First-principles data

MgZn4S5 (space group P3m1), substitutional lithium on the magnesium site (LiMg), 1a site (0, 0, 0), most favorable growth conditions for the defect / r²SCAN with HSE06 band edges (remark: further charges may be stable) / defect formation energy ΔHD,q (q = +1, EF = EV) 1.54 eV / defect formation energy ΔHD,q (q = 0, EF = EV) 1.03 eV / defect formation energy ΔHD,q (q = -1, EF = EV) 1.50 eV